Compound, Symmetry, Case, Method, Remark, Defect formation energy [eV]
Si, Ia-3, "neutral N interstitial, 32-atom cell, from the pure elements", LDA, doubtful: it includes the strain energy of another functional's geometry, -0.9
HfSnSiGeO8, I-4m2, "neutral O vacancy (2-fold site), 24-atom cell, from the pure elements", MACE-MPA-0 (machine-learned potential), -, 5.2
rhombohedral GaIn6Sb7, R3m, "neutral antisite In on the Sb sublattice (InSb) (site 2 of 7), 42-atom supercell, referenced to the pure elements", PBE, -, 1.3
orthorhombic PbCs2O3, Cmcm, "neutral missing O atom (VO) (3-fold site), 36-atom supercell, referenced to the pure elements", LDA, doubtful: it includes the strain energy of another functional's geometry, 1.5
cubic rubidium hexaiodoplatinate, Fm-3m, "neutral O in an interstitial position (O_{i}), 36-atom supercell, referenced to the pure elements", SevenNet-l3i5 (machine-learned potential), -, 1.9
orthorhombic Ga3InAs4, Amm2, "neutral missing As atom (VAs) (next to 4 Ga), 32-atom supercell, referenced to the pure elements", r2SCAN+D3(BJ), doubtful: it includes the strain energy of another functional's geometry, 4.0
cubic sodium iodide, Fm-3m, "neutral H in an interstitial position (H_{i}), Na-rich environment, 32 atoms per supercell", PBEsol, -, 2.1
monoclinic NbTaC, C2/m, "neutral antisite Ta on the Nb sublattice (TaNb), biaxially strained by +1.5% in the (11-20) plane, supercell of 24 atoms, pure-element chemical potentials", PW91, doubtful: it includes the strain energy of another functional's geometry, -0.2